Formula; System; Functional; Remark; Fermi-referenced Rh 3d5/2 XPS binding energy calibrated to a single measured peak [eV]; Rh 3d5/2 CLS relative to the substrate component [eV]
uncovered (111) face of rhodium; "surface Rh atom (bonded to 9 Rh, and to Si of the adsorbate; 0.1 Å above the adsorbate-free surface's top heavy atom; one of 3 alike) beside reacted SiI4 (split into ISi (on Rh) and 3 × I (on Rh)), θ = 1.01 nm⁻²"; PBEsol ΔSCF on r²SCAN+rVV10 geometries; "its lab check passed, but had no case like this; other products may be lower"; 306.86; -0.35